| Formula | Space group | System | Functional | Remark | Result |
|---|---|---|---|---|---|
| BaLaCuO2(BO3) | P4bm | (100) surface | DFT (r2SCAN) | - | ionization energy 5.40 eV |
| (10-10)-oriented NiSn surface | P63/mmc | - | RPBE | on (10−10), nearest to Ni and Sn | dissociative adsorption barrier of gas-phase H2O (RPBE) 0.88 eV; DFT-RPBE transition state energy for dissociative chemisorption of H2O 0.88 eV; RPBE energy of H2O fragments coadsorbed on neighboring sites -0.24 eV |
| WC-type VN | P-6m2 | (21-31) surface | DFT (r2SCAN) | - | surface energy per unit area 3.50 J/m² |
| Mn2ZnN | P21/m | - | DFT (r2SCAN) | - | site magnetic moment (max.) 3.18 Bohr magnetons; μ0M 0.00 T; absolute spin polarisation at the Fermi level 0.00 %; energy of the lowest non-ferromagnetic order relative to the ferromagnetic state -220 meV per magnetic atom |
| CuSb | P63/mmc | - | DFT (PBEsol) | - | total magnetic moment per atom 0.00 Bohr magnetons per atom |
| (021)-oriented Cu2CdGeTe3S surface | Cm | - | r2SCAN+rVV10 | may be polar | surface energy per unit area 0.52 J/m² |
| tetraarsenic tetraselenide (As4Se4) | P21/c | - | r2SCAN+rVV10 | - | bulk modulus K 14 GPa |
| anti-K2NiF4-type Ca4Bi2O | - | - | G0W0 with the Wannier-Mott model (from r2SCAN) | estimated for the indirect exciton, with the direct one at 2.19 eV, and with the binding by the Wannier-Mott model | calculated G0W0+BSE optical gap 1.95 eV |
| CdAsO2Cl | P21/m | - | DD-r2SCANH with spin-orbit coupling | - | calculated energy band gap 4.77 eV |
| Zn3In2Te6 | C2 | - | r2SCAN+rVV10 | - | shear modulus 20 GPa; Young's modulus (Y) 50 GPa |
| YCrO4F | C2/m | - | DFT (r2SCAN) | - | D_calc 3.56 g/cm³; energy relative to competing phases 4 meV atom⁻¹; cohesive energy per atom 5.70 eV per atom |
| stannite silver zinc tin sulfide | - | - | a search for surface states (r2SCAN+rVV10) | - | calculated energy depth to which empty surface states extend into the bandgap 0.00 eV; calculated extent of occupied surface states into the band gap 0.00 eV; calculated energy range of the band gap covered by surface states 0.00 eV |
| Sc7ZrB24O48 | P1 | - | DFT (r2SCAN) | the magnetic order is undecided | total magnetic moment per atom 0.01 Bohr magnetons per atom |
| Th4SbTe3 | P4/mmm | - | DFT (r2SCAN) | - | atomic volume 28.8 Å^3/atom |
| Lu7Nb8VC16 | P-1 | - | DFT (r2SCAN) | - | shear modulus 175 GPa; Young's modulus (Y) 416 GPa |
| La4Bi2O9 | P1 | - | the study of doping limits (r2SCAN, against HSE06's band edges) | - | n-type pinning energy below the CBM 1.77 eV |